DFT results

## MnHfBe24 (No. 12), neutral V_{Be} (site 3 of 10), 26-atom supercell, referenced to the pure elements
MACE-MPA-0 (machine-learned potential) results
defect formation enthalpy ΔHf: 1.23 eV

## ReMnS4 (No. 2)
MACE-MPA-0+D3(BJ) (machine-learned potential) results
formation energy per atom: -0.62 eV/atom

## Ruddlesden-Popper Ba2SnO4 (I4/mmm)
HSE06@PBE results
computed VBM–CBM gap: 4.35 eV

## PtBaSi3 (No. 107), Rb_{Ba}, sublattice concentration 1/5
GGA-PBEsol results
substitutional energy: 2.32 eV